First-principles data

slab model of the antipolar orthorhombic Pbca HfO2 (210) surface (free-standing, 3 cation layers), indexing cell: 10.0 × 5.2 × 5.0 Å, adsorbates: none / PBEsol on r²SCAN+rVV10 geometries (remark: not checked against measurements; it may have no barrier to the lower form; only metastable) / surface energy (mean of both faces): 1.89 J/m² / energy relative to the bulk monoclinic (P21/c) phase: 1475.7 meV per cation / magnitude of the difference between its faces' vacuum levels: 0.05 eV
ruthenium aluminide (RuAl) in Pm-3m, (100) crystal face, with Al as the outermost atomic layer,, unreconstructed surface / DFT (PBEsol) (remark: not checked against measurements) / surface energy (chemical potentials midway between the pure elements' limits): 1.38 J/m²
a free-standing (110) film of 8 cation layers cut from monoclinic (P21/c) Hf0.5Zr0.5O2, Hf and Zr in alternate planes, with 4 H2O taken up on each face per 38 Å² cell / r²SCAN+rVV10 (remark: this method missed its lab check) / surface energy (mean of both faces, relative to the crystal and free H2O at 0 K): -0.65 J/m² / energy change from the bare film (per H2O taken up, negative if favorable): -1.461 eV
a free-standing (100) film of 6 cation layers cut from antipolar orthorhombic (Pbca) ZrO2, indexed on a 10.1 × 5.3 × 5.1 Å cell, at +3% biaxial strain, bare / r²SCAN+rVV10 (remark: not checked against measurements; it may have no barrier to the lower form; only metastable) / surface energy (mean of both faces, relative to the equally strained crystal): 1.92 J/m² / energy relative to the bulk monoclinic (P21/c) phase without strain: 661.4 meV per cation / energy above the lowest structure found for this film: 57 meV per cation / magnitude of the difference between its faces' vacuum levels: 0.00 eV